Simulation summary

Q: What does LAK on r²SCAN geometries give for R3m InGaZnO4 with 11.1% of the In atoms replaced by W (1.4×10²¹ cm⁻³) (gallium and zinc occupying different crystal layers, neutral dopant superlattice, r2SCAN cell parameters of the undoped host, site symmetry m (Cs), SOC excluded) (remark: not checked against measurements; dopant states pin the Fermi level, so the carrier count is an estimate)?
A: The mean energy of the majority-spin W d level in the conduction band (above the valence band edge) is 2.61 eV, the bottom of the majority-spin W d level in the conduction band (above the valence band edge) is 2.35 eV, the top of the majority-spin W d level in the conduction band (above the valence band edge) is 2.92 eV, the filling of the majority-spin W d level in the conduction band is 91 % and the share on W of the majority-spin W d level in the conduction band is 74 %.